| Formula | Symmetry | Functional | Result | lab value |
|---|---|---|---|---|
| PtZr4GeTe4 | P2/m | PBE | formation energy -0.8 eV per atom | - |
| cubic Li3Bi | - | HSEsol | calculated E_gap 0.8 eV | band gap = 0.7 eV (thermal gap) |
| TlYTe2 | R-3m | r2SCAN with spin-orbit coupling | r²SCAN spin-splitting energy ΔE at the VBM 0.000 meV; r2SCAN Rashba coefficient α_R at the valence band maximum 0.00 eV Å; CBM spin splitting (r2SCAN) 0.000 meV; r2SCAN Rashba coefficient α_R at the CBM 0.00 eV Å; valley splitting at the valence band maximum (r2SCAN) 0.000 meV | - |
| La2 Li1 O6 V1 | P21/c, No. 14 | r2SCAN | net magnetic moment μ 0.0 μ_B/atom | - |
| Hf2 Rh3 Sn3 | P63/mcm, No. 193 | r2SCAN | formation energy -0.6 eV per atom | - |
| Cs1 N1 Zn1 | Cmcm, No. 63 | r2SCAN | net magnetic moment μ 0.0 μ_B/atom | - |
| Ge2H3ICl2 | P1 | rev-vdW-DF2 | lattice energy 79.6 kJ mol⁻¹ | - |
| TiSbI3Cl4 | P-3 | HSE06 | calculated E_g (direct) 2.36 eV | - |